compound & symmetry & system & theory & remark & result \\
\hline
GaS & - & two-dimensional (2D) nanosheet & LDA & - & ionization potential (IP) 6.31 eV \\
(110) zinc-blende SiGe surface & - & film thickness: 3.9 Å, termination: H & GGA-PBE & doubtful: it includes the strain energy of another functional's geometry & surface energy γ relative to the bulk crystal and gas-phase H₂ 0.210 J m⁻² \\
ScAlPAs & Pmn21 & (100) surface, 6.1 Å film & GGA-PBEsol & - & electron affinity χ 3.92 eV \\
(112̄0) VTaC surface & P3m1 & 7.6-Å-thick slab & r²SCAN & - & density of electronic states g(E) within roughly 0.2 eV on either side of the Fermi level 0.692 states/eV per atom \\
(111) fluorite-type CoSi₂ surface & Fm3̄m & 15.5-Å-thick slab & GGA-PBE & - & surface energy per unit area 1.42 J m⁻² \\
(100) MoTi₃N₂ surface & Imm2 & 6.2-Å-thick slab & GGA-PBEsol & - & workfunction 3.70 eV \\
(100) ZrHfO₄ surface & P2₁ & 10.1-Å-thick slab & GGA-PBEsol & - & surface energy per unit area 1.88 J m⁻² \\
NbK₃O₈ & I4̄2m & neutral V_K (8-fold site), calculated in a cell of 24 atoms & LDA & - & net spin magnetic moment per cell 1 Bohr magnetons; maximum spin magnetic moment on a single atom 0.119 Bohr magnetons \\
(010) InAlSc₄N₆ surface & Cmmm & 13.4-Å-thick slab & GGA-PBE & - & ionization potential (IP) 3.81 eV \\
GeSi₁₅ & Cm & In_Si (site 3 of 15), 1 of 45 replaced & GGA-PBEsol & - & calculated largest eigenvalue gap in the neighborhood of the Fermi level 0.205 eV; calculated gap between the highest occupied and lowest unoccupied levels 0.000 eV \\
Th₃Y & Pm3̄m & - & r²SCAN & - & density of electronic states g(E) within roughly 0.4 eV on either side of the Fermi level 1.516 states/eV per atom \\
(100) CaLi₂SiO₄ surface & I4̄2m & 12.6-Å-thick slab & r²SCAN & doubtful: the cell may not be fully relaxed & electron affinity χ 2.77 eV \\